{"formula": "bare amorphous Al2O3", "case": "surface Al atom (bonded to 5 O; 2.4 Å below the adsorbate-free surface's top heavy atom) beside reacted AlMe3 (split into C2H6Al (on Al and O) and CH3 (on Al)), coverage 0.90 per nm²", "xc": "r²SCAN+rVV10", "remark": "one small patch, and a learned potential made the glass; other products may be lower", "d_min(Al–O) [angstrom]": 1.82, "longest Al-O bond distance [angstrom]": 1.89}